DFT results

As2Sb2SeTeS4, sheet
functional: PBEsol
mean distance to the nearest neighbour: 2.509 Å
height between the outermost atoms: 7.094 Å
lattice constant a: 3.797 Å
lattice constant b: 6.657 Å
mean distance from Te to its 3 nearest neighbours: 2.974 Å
mean distance from S to its 3 nearest neighbours: 2.625 Å

In2AlNSb2 in I-4m2, (100) surface, 8.2 Å film
functional: PBEsol
mean distance to the nearest neighbour: 2.398 Å
distance between the film's outermost nuclei: 6.986 Å
shortest distance between two atoms: 2.107 Å

GaBi in P4/nmm, (100) surface, 4.7 Å film
functional: PBE
mean distance to the nearest neighbour: 3.035 Å
distance between the film's outermost nuclei: 2.234 Å
shortest distance between two atoms: 3.035 Å

monoclinic Bi3I3Pt4Tl2 in Cm, no. 8, isolated sheet, 1 layer
functional: r2SCAN+D3(BJ)
mean distance to the nearest neighbour: 2.755 Å
height between the outermost atoms: 3.485 Å
lattice constant a: 7.859 Å
lattice constant b: 14.25 Å

W4SeTe7 in Pm, sheet, 1 layer
functional: PBE+D3(BJ)
mean distance to the nearest neighbour: 2.716 Å
height between the outermost atoms: 10.82 Å
lattice constant a: 3.442 Å
lattice constant b: 6.186 Å

wolframite-type magnesium tungstate (001) surface in P2/c, no. 13, 10.0 Å film
functional: PBE
mean distance to the nearest neighbour: 1.852 Å
distance between the film's outermost nuclei: 9.627 Å
shortest distance between two atoms: 1.788 Å

monoclinic CaCl4Mg in P2/m, no. 10, isolated sheet, 2 layers
functional: PBE+D3(BJ)
mean distance to the nearest neighbour: 2.554 Å
height between the outermost atoms: 8.686 Å
mean spacing of the layers: 5.840 Å

chalcopyrite CuInS2 in I-42d, (110) surface, 9.9 Å film
functional: PBE
mean distance to the nearest neighbour: 2.327 Å
distance between the film's outermost nuclei: 8.295 Å
shortest distance between two atoms: 2.215 Å

Cu3In2AlO6 in C2/m, (100) surface, 21.1 Å film
functional: PBEsol
mean distance to the nearest neighbour: 1.878 Å
distance between the film's outermost nuclei: 20.52 Å
shortest distance between two atoms: 1.784 Å

NiCoB2 in P21/m, (001) surface, 10.7 Å film
functional: r2SCAN
mean distance to the nearest neighbour: 1.918 Å
distance between the film's outermost nuclei: 9.521 Å
shortest distance between two atoms: 1.775 Å

wurtzite gallium nitride (10-10) surface, 8.4 Å film
functional: PBE
mean distance to the nearest neighbour: 1.892 Å
distance between the film's outermost nuclei: 6.466 Å
shortest distance between two atoms: 1.828 Å

rhombohedral cesium oxide (Cs2O) in R-3m, no. 166, (11-20) facet, 6.4 Å film
functional: PBE
mean distance to the nearest neighbour: 2.663 Å
distance between the film's outermost nuclei: 4.492 Å
shortest distance between two atoms: 2.572 Å